Simulation summary

At the HSE level, In₃Al₂P₃Sb₂ in R3m (shear strain of +0.75% between the [112̄0] and [0001] directions) shows a calculated minimum direct energy gap of 0.234 eV, a strain energy per atom of 0.140 meV per atom and a shear stress of 0.224 GPa. At the HSE level, MgZn₄STe₄ in I4̄ shows a calculated minimum direct energy gap of 2.385 eV. At the r²SCAN level, Ba₂NaIn in Fm3̄m shows a near-Fermi-level density of states (DOS, window half-width ≈ 0.2 eV) of 0.954 states/eV per atom and a mean magnitude of the group velocity on the Fermi surface of 2.570 10⁵ m/s. According to HSE, InGa₄P₂As₃ in R3m (+2.4% equibiaxial strain in (0001)) has a strain perpendicular to the (0001) plane of -1.035 %.